According to HSEsol, HfPtO4 [I41md] has a calculated electronic band gap of 2.84 eV.
At the r2SCAN+D3(BJ)-ATM+SOC level, Ag2InGaSSe3 [P1] shows a calculated electronic band gap of 0.84 eV.